Computed values

[MACE-MPA-0 (machine-learned potential)] trigonal tantalum niobium carbide TaNbC (#156): minimum optical phonon frequency ω_min at the Γ point (imaginary modes negative) = 133.2 cm-1
[Tersoff (force field)] zinc oxide ZnO, uniaxial strain ε = +2.25% along [0001]: minimum optical phonon frequency ω_min at the Γ point (imaginary modes negative) = 30.33 cm-1
[DFT-LDA] cubic VZn3 intermetallic (#221), under 4 GPa pressure: minimum optical phonon frequency ω_min at the Γ point (imaginary modes negative) = 171.1 cm-1
[GGA-PBEsol] rhombohedral MgGeN2 (#166): minimum optical phonon frequency ω_min at the Γ point (imaginary modes negative) = 213.3 cm-1